- second transition state in the aqueous cleavage of the P-O bond of PO(OH)2-OPO(OH)2 (a cluster model of phosphosilicate glass) by F⁻, 3 further explicit waters, etchant at 1 mol/L, associative path; at this point: P-O breaks and 2 H transfers: ωB97M-V/SMD//B3LYP-D4 Wiberg bond index of the P–O bond to the leaving group 0.26, IAO charge on the central P atom 2.27 e, IAO atomic charge on the departing O atom -1.05 e
- NH adsorbed on a bare TiSi2 (C54) (001) slab, coverage 0.64 per nm², intact: r2SCAN+rVV10 (remark: the thin slab distorts; the surface is metastable, as it has a lower form) net charge of the adsorbed species by Bader partitioning -1.58 e, ΔWF on adsorption -0.17 eV, modulus of the adsorbate's Hirshfeld-projected spin magnetic moment 0.00 μ_B
- gaseous Me2S2, name: dimethyl disulfide: r2SCAN-D4//ωB97X-D3(BJ) (remark: not checked against measurements) first VDE of the corresponding monoanion 1.78 eV
- dissociation of adsorbed Mo(CH2CHCHCH) into Mo* and CH2CHCHCH* on Mo(110): rev-vdW-DF2 (remark: this method missed its lab check) energy barrier for the surface reaction from the adsorbed initial state 0.63 eV
- bilayer WSe2 on monolayer MoSe2 with the stacking sequence AbA/CaC/AbA, sites lettered from the bottom, anions in capitals, strained to a common lattice: HSE06 on r2SCAN+rVV10 geometries (remark: not checked against measurements) VBM at Γ relative to the vacuum level above -5.347 eV, projected weight of the highest-energy valence band state on layer 1 from the bottom 14 %, projected weight of the highest-energy valence band state on layer 2 from the bottom 59 %, projected weight of the highest-energy valence band state on layer 3 from the bottom 27 %, CB edge position (K point) vs. top vacuum level -3.785 eV, CBM weight on layer 1 from the bottom 100 %
- amorphous In-Zn oxide (In:Zn = 1:1), O atom (bonded to 2 In and 2 Zn at 2.07 to 2.18 Å), defect-free, quenched sample 4: LAK on r2SCAN geometries (remark: such values missed their lab check; a learned potential made the glass) NQCC C_Q for ¹⁷O -3.26 MHz
- S + Lu system (two neutral atoms in free space), lowest electronic state found, relative to the separate atoms: scalar-relativistic MP2 (remark: not checked against measurements) interaction energy at a separation of 1 Å 119.7 eV, interaction energy at a separation of 1.3 Å 30.57 eV, interaction energy at a separation of 1.4 Å 18.99 eV, interaction energy at a separation of 1.5 Å 10.91 eV, interaction energy at a separation of 1.6 Å 4.984 eV, interaction energy at a separation of 1.8 Å -1.769 eV
- TiN(001)–amorphous HfO2–TiN(001) junction with O added at an areal density of 5.2 nm⁻², Hf atom (bonded to 7 O at 2.07 to 2.24 Å and 1 N at 2.73 Å; bonded to the added O; 2.6 Å into the amorphous HfO2 from the electrode's outer plane) at interstitial O (1.8 Å into the amorphous HfO2 from the electrode's outer plane) in a stack: LAK ΔSCF on r2SCAN geometries (remark: atoms' shifts narrowly missed their lab check; one small model of the interface; the stack has a lower, rebuilt form; includes a wider rearrangement of the stack; atoms move off their sites; the shift's zero is unsure by a few tenths of an eV; the frozen core made Hf's shifts 21% too large in test molecules) E_B(Hf 4f) − ⟨E_B⟩(Hf 4f in defect-free amorphous HfO2, 3–5.5 Å from the metal) -0.20 eV
- gaseous SnPhCl3, name: trichloro(phenyl)tin: ωB97M-V without VV10//ωB97X-D3(BJ) (remark: not checked against measurements) static isotropic electronic polarizability α_iso 22.2 Å^3
- Ta2C (P-3m1), H trapped at a vacancy of Ta, H next to 3 Ta, including the vacancy's formation, H taken from H2 gas, removed Ta referred to the pure element: RPBE on rescaled r2SCAN geometries (remark: not checked against measurements) heat of solution without zero-point correction 4.26 eV, heat of solution with the ZPE correction calculated in r2SCAN 4.33 eV
- B-doped wurtzite Al0.67Sc0.33N with B on 8.33% of cation sites, (0001) film at -3% biaxial strain, one quasi-random Al28Sc16B4N48 cell, single domain: r2SCAN+rVV10 clamped-ion piezoelectric stress constant e33 -0.62 C m⁻², internal-strain part of the piezoelectric stress constant e33 2.09 C m⁻², clamped-ion elastic stiffness C33 413 GPa
- amorphous Ta2O5 with 4.7 OH per nm², reaction O-H* + MoCl5 → O-MoCl4* + HCl at a full inhibitor layer of acetylacetone (enol) (bound by Hacac + OH* → C5H7O2* + H2O; 3.1 per nm²), 1.27 nm² cell, gas at 10 Pa: transition-state theory on HSE06-D3(BJ)//r2SCAN+rVV10 (remark: not checked against measurements; one patch of a glass that a learned potential made; the slab has a lower form; with estimated vibrations) log10 of the net rate per site in s⁻¹ at 250 °C, ignoring competing reactions -1.8, log10 of the net rate per site in s⁻¹ at 400 °C, ignoring competing reactions -1.5, log10 of the net rate per site in s⁻¹ at 550 °C, ignoring competing reactions -1.3